DFT results

## Mo (110), bare, reaction HexSH → C6H13* + S* + H* (in which further bonds part too; HexSH = hexanethiol), 1.12 nm² supercell, gas pressure 10 Pa
transition-state theory on optB88-vdW//r2SCAN+rVV10 results
remark: r2SCAN+rVV10 missed its lab check on sticking probabilities; crowded by its periodic images; other bonds change too; with estimated vibrations
log10 of the net rate per site in s⁻¹ at 150 °C, ignoring competing reactions: 3.0
log10 of the net rate per site in s⁻¹ at 250 °C, ignoring competing reactions: 4.2
log10 of the net rate per site in s⁻¹ at 350 °C, ignoring competing reactions: 4.3
log10 of the net rate per site in s⁻¹ at 450 °C, ignoring competing reactions: 4.3

## amorphous Si3N4 surface with 4.3 NH2 nm⁻² and 4.3 NH nm⁻², reaction [C2H2N3]* + MoO2Cl2 → Cl* + [C2H2N3]MoO2Cl at a full inhibitor layer of 1,2,4-triazole (bound by triazole + NH2* → C2H2N3* + NH3; 3.4 per nm²), less one molecule per cell,, 1.16 nm² supercell, gas pressure 10 Pa
transition-state theory on HSE06-D3(BJ)//r2SCAN+rVV10 results
remark: not checked against measurements; its edge-sharing tetrahedra may be unusually reactive; one patch of a glass that a learned potential made; the slab has a lower form; with estimated vibrations
log10 of the net rate per site in s⁻¹ at 250 °C, ignoring competing reactions: -14.4
log10 of the net rate per site in s⁻¹ at 400 °C, ignoring competing reactions: -11.2
log10 of the net rate per site in s⁻¹ at 550 °C, ignoring competing reactions: -9.3

## amorphous SiO2 with 4.1 OH/nm², reaction O-H* + Hf(MeCp)2Me2 → O-Hf(MeCp)2Me* + CH4 (Hf(MeCp)2Me2 = dimethylbis(methylcyclopentadienyl)hafnium) at a full inhibitor layer of acetic acid (bound by AcOH + OH* → C2H3O2* + H2O; 3.4 per nm²), 1.45 nm² supercell, gas pressure 10 Pa
transition-state theory on HSE06-D3(BJ)//r2SCAN+rVV10 results
remark: not checked against measurements; a spectator ligand has slipped on or left its metal; one patch of a glass that a learned potential made; the slab has a lower form; with estimated vibrations
log10 of the net rate per site in s⁻¹ at 150 °C, ignoring competing reactions: -12.6
log10 of the net rate per site in s⁻¹ at 250 °C, ignoring competing reactions: -10.6
log10 of the net rate per site in s⁻¹ at 350 °C, ignoring competing reactions: -9.3

## bare Cu(111), reaction Hf(NMe2)4 → C8H23HfN4* + H* (by C-H scission; Hf(NMe2)4 = tetrakis(dimethylamido)hafnium) at a full inhibitor layer of benzotriazole (bound by benzotriazole → C6H4N3* + ½ H2; 4.7 per nm²), 1.48 nm² cell, gas at 10 Pa
transition-state theory on optB88-vdW//r2SCAN+rVV10 results
remark: not checked against measurements; a surface atom is drawn up, over an unknown barrier; from a constrained structure, not a true saddle; the final products' energy is unknown; with estimated vibrations
log10 of the net rate per site in s⁻¹ at 150 °C, ignoring competing reactions: -37.9
log10 of the net rate per site in s⁻¹ at 250 °C, ignoring competing reactions: -31.7
log10 of the net rate per site in s⁻¹ at 350 °C, ignoring competing reactions: -27.5

## bare W(110), reaction Ru(tmm)(CO)3 → C7H5O3Ru* + H* (by C-H scission; Ru(tmm)(CO)3 = tricarbonyl(trimethylenemethane)ruthenium) at a full inhibitor layer of (dimethylamino)trimethylsilane (bound by SiMe3(NMe2) → SiC5H14N* + ½ H2; 2.0 per nm²), less one molecule per cell,, 1.48 nm² cell, gas at 10 Pa
transition-state theory on rev-vdW-DF2//r2SCAN+rVV10 results
remark: not checked against measurements; with estimated vibrations
log10 of the net rate per site in s⁻¹ at 150 °C, ignoring competing reactions: 4.2
log10 of the net rate per site in s⁻¹ at 250 °C, ignoring competing reactions: 4.2
log10 of the net rate per site in s⁻¹ at 350 °C, ignoring competing reactions: 4.1

## amorphous Al2O3 with 7.2 OH/nm², reaction O-H* + Mo(MeCp)(CO)2(NO) → O-Mo(CO)2(NO)* + MeCpH (Mo(MeCp)(CO)2(NO) = dicarbonyl(methylcyclopentadienyl)(nitrosyl)molybdenum) at a full inhibitor layer of aniline (bound by aniline + OH* → C6H6N* + H2O; 4.5 per nm²), 1.11 nm² supercell, gas pressure 10 Pa
transition-state theory on ωB97M-V//r2SCAN+rVV10 results
remark: not checked against measurements; from a constrained structure, not a true saddle; one patch of a glass that a learned potential made; the final products' energy is unknown; the slab has a lower form; with estimated vibrations
log10 of the net rate per site in s⁻¹ at 150 °C, ignoring competing reactions: -83.2
log10 of the net rate per site in s⁻¹ at 250 °C, ignoring competing reactions: -67.7
log10 of the net rate per site in s⁻¹ at 350 °C, ignoring competing reactions: -57.2

## amorphous HfO2 with 6.7 OH/nm², reaction O-H* + HfCp2Cl2 → O-Hf(C5H5)2Cl* + HCl (HfCp2Cl2 = dichlorobis(cyclopentadienyl)hafnium) at a full inhibitor layer of acetylacetone (enol) (bound by Hacac + OH* → C5H7O2* + H2O; 3.3 per nm²), less one molecule per cell,, 1.19 nm² supercell, gas pressure 10 Pa
transition-state theory on HSE06-D3(BJ)//r2SCAN+rVV10 results
remark: not checked against measurements; a higher saddle may lie on the way; a spectator ligand has slipped on or left its metal; from a constrained structure, not a true saddle; one patch of a glass that a learned potential made; the true top may be higher; with estimated vibrations
log10 of the net rate per site in s⁻¹ at 150 °C, ignoring competing reactions: -29.9
log10 of the net rate per site in s⁻¹ at 250 °C, ignoring competing reactions: -24.3
log10 of the net rate per site in s⁻¹ at 350 °C, ignoring competing reactions: -20.4

## hydroxylated monoclinic ZrO2(-111), with 4.5 bridging OH per nm², reaction MoCl5 → MoCl4* + Cl* at a full inhibitor layer of trimethoxy(propyl)silane (bound by Si(nPr)(OMe)3 + H* → SiC5H13O2* + CH4O; 2.3 per nm²), 1.33 nm² cell, gas at 10 Pa
transition-state theory on HSE06-D3(BJ)//r2SCAN+rVV10 results
remark: not checked against measurements; a higher saddle may lie on the way; a surface atom is drawn up, over an unknown barrier; from a constrained structure, not a true saddle; other bonds change too; with estimated vibrations
log10 of the net rate per site in s⁻¹ at 250 °C, ignoring competing reactions: -21.7
log10 of the net rate per site in s⁻¹ at 400 °C, ignoring competing reactions: -17.0
log10 of the net rate per site in s⁻¹ at 550 °C, ignoring competing reactions: -14.0

## AlN(0001), with NH2 on three in four of the top Al atoms and NH3 on the rest, reaction N-H* + MoO2Br2 → N-MoOBr2(OH)*, 1.00 nm² cell, gas at 10 Pa
transition-state theory on HSE06-D3(BJ)//r2SCAN+rVV10 results
remark: r2SCAN+rVV10 missed its lab check on sticking probabilities; a lower path may exist; a proton moves first, over the path's highest saddle; includes a surface proton's move; other bonds change too; the polar slab has an unscreened field; the product can fall back, so it assumes a further step that takes 1 s; with estimated vibrations
log10 of the net rate per site in s⁻¹ at 150 °C, ignoring competing reactions: 1.1
log10 of the net rate per site in s⁻¹ at 250 °C, ignoring competing reactions: -1.9
log10 of the net rate per site in s⁻¹ at 350 °C, ignoring competing reactions: -3.9
log10 of the net rate per site in s⁻¹ at 450 °C, ignoring competing reactions: -5.3

## TiN(100) (clean surface), reaction SiH2I2 → SiH2I* + I* at a full inhibitor layer of aniline (bound by aniline → C6H6N* + ½ H2; 4.5 per nm²), less one molecule per cell,, 1.78 nm² supercell, gas pressure 10 Pa
transition-state theory on rev-vdW-DF2//r2SCAN+rVV10 results
remark: not checked against measurements; an unconfirmed saddle; the product can fall back, so it assumes a further step that takes 1 s; with estimated vibrations
log10 of the net rate per site in s⁻¹ at 250 °C, ignoring competing reactions: -7.4
log10 of the net rate per site in s⁻¹ at 400 °C, ignoring competing reactions: -8.7
log10 of the net rate per site in s⁻¹ at 550 °C, ignoring competing reactions: -9.4

## amorphous TiO2 with 4.1 OH/nm², reaction O-H* + Hf(MeCp)2Me(OMe) → O-Hf(MeCp)2(OMe)* + CH4 (Hf(MeCp)2Me(OMe) = methoxo(methyl)bis(methylcyclopentadienyl)hafnium), 1.46 nm² supercell, gas pressure 10 Pa
transition-state theory on rev-vdW-DF2//r2SCAN+rVV10 results
remark: this method missed its lab check on sticking probabilities; one patch of a glass that a learned potential made
log10 of the net rate per site in s⁻¹ at 150 °C, ignoring competing reactions: 4.1
log10 of the net rate per site in s⁻¹ at 250 °C, ignoring competing reactions: 3.3
log10 of the net rate per site in s⁻¹ at 350 °C, ignoring competing reactions: 2.1
log10 of the net rate per site in s⁻¹ at 450 °C, ignoring competing reactions: 1.1

## bare Ru(0001), reaction RuO4 → RuO3* + O* at a full inhibitor layer of 1,2,4-triazole (bound by triazole → C2H3N3*; 3.8 per nm²), less one molecule per cell,, 1.57 nm² cell, gas at 10 Pa
transition-state theory on rev-vdW-DF2//r2SCAN+rVV10 results
remark: not checked against measurements; from a constrained structure, not a true saddle; with estimated vibrations
log10 of the net rate per site in s⁻¹ at 150 °C, ignoring competing reactions: 4.3
log10 of the net rate per site in s⁻¹ at 250 °C, ignoring competing reactions: 4.3
log10 of the net rate per site in s⁻¹ at 350 °C, ignoring competing reactions: 4.2

## Si(100)-(2×1), with one NH2 and one H on each dimer, and every NH2 on the same side of the row, reaction aniline → NHPh* + H* (by N-H scission, opening one of the surface's Si-Si bonds), 1.18 nm² cell, gas at 10 Pa
transition-state theory on ωB97M-V//r2SCAN+rVV10 results
remark: r2SCAN+rVV10 missed its lab check on sticking probabilities; the product can fall back, so it assumes a further step that takes 1 s; the saddle covers only part of the step
log10 of the net rate per site in s⁻¹ at 150 °C, ignoring competing reactions: -8.6
log10 of the net rate per site in s⁻¹ at 250 °C, ignoring competing reactions: -7.3
log10 of the net rate per site in s⁻¹ at 350 °C, ignoring competing reactions: -6.7
log10 of the net rate per site in s⁻¹ at 450 °C, ignoring competing reactions: -7.4